Computed values

SCAN+rVV10 run on cubic Sr2RuAlO6 (Fm-3m, #225) (remark: not the ground state) finished: net magnetic moment μ = 0.3 μ_B/atom
r²SCAN run on orthorhombic Sc3Zr2TiCo6 (Cmmm, #65), -1.2% biaxial strain in the (001) plane (remark: doubtful) finished: net magnetic moment μ = 0.3 μ_B/atom
GGA-PBEsol run on ZrCoPtZn (F-43m), on the lattice of ZrCoNiZn finished: net magnetic moment μ = 0.2 μ_B/atom
HSE run on Y2FeNi (P4/mmm) finished: net magnetic moment μ = 0.5 μ_B/atom
optPBE-vdW run on rhombohedral MnHgSe2 (R-3m, #166) finished: net magnetic moment μ = 0.7 μ_B/atom
HISS run on Ru2CoCu (R-3m) (remark: doubtful) finished: net magnetic moment μ = 1.3 μ_B/atom
PBEsol+SOC run on tetragonal Fe2Ni3Ag (P4/mmm, #123) finished: net magnetic moment μ = 1.1 μ_B/atom
HISS run on hexagonal ZrNi3Si2 (P6/mmm, #191) finished: net magnetic moment μ = 0.3 μ_B/atom
r²SCAN run on MgFeF6 (R-3), +2.4% biaxial strain in the (0001) plane (remark: doubtful: two programs disagree under PBEsol) finished: net magnetic moment μ = 0.5 μ_B/atom
HSE run on cubic Ce3GaN (Pm-3m, #221) finished: net magnetic moment μ = 0.6 μ_B/atom
rVV10 run on cubic Fe3PdP (Pm-3m, #221) finished: net magnetic moment μ = 1.5 μ_B/atom
rVV10 run on Heusler-type Mn3Si, -3.6% uniaxial strain along [001], other dimensions held (remark: doubtful) finished: net magnetic moment μ = 0.3 μ_B/atom
DFT-LDA run on trigonal HfVBr6 (P-31m, #162) finished: net magnetic moment μ = 0.0 μ_B/atom
GGA-PBEsol run on cubic CuCoZnGa (F-43m, #216) finished: net magnetic moment μ = 0.1 μ_B/atom
r²SCAN run on monoclinic Mn4S3Te (Cm, #8), on the lattice of Cd4S3Te finished: net magnetic moment μ = 2.5 μ_B/atom
HSE run on cubic Co2MnIn (Fm-3m, #225) finished: net magnetic moment μ = 1.9 μ_B/atom
r²SCAN run on triclinic AgMnInS3 (P1, #1), +2% biaxial strain in the (001) plane finished: net magnetic moment μ = 0.0 μ_B/atom
GGA-PBEsol run on orthorhombic Li3RhO4 (Cmmm, #65) finished: net magnetic moment μ = 0.0 μ_B/atom
DFT-LDA run on tetragonal Ag2CuRu (I-4m2, #119) finished: net magnetic moment μ = 0.3 μ_B/atom
GGA-PBEsol run on tetragonal Ba3Eu3Ca2Mg4 (I4/mmm, #139) (remark: not the ground state) finished: net magnetic moment μ = 1.8 μ_B/atom
mBEEF run on L12 Mn3Pt (Pm-3m), -1.2% uniaxial strain along [110] finished: net magnetic moment μ = 3.2 μ_B/atom
GGA-PBEsol run on tetragonal CuAgCoBr4 (I-4, #82), -1.5% uniaxial strain along [110] finished: net magnetic moment μ = 0.4 μ_B/atom
r²SCAN run on TiNi2Pb (Fm-3m), on the lattice of TiNi2Sn finished: net magnetic moment μ = 0.0 μ_B/atom
GGA-PBEsol run on tetragonal MgZn5Y4Mn2 (I4mm, #107) finished: net magnetic moment μ = 0.5 μ_B/atom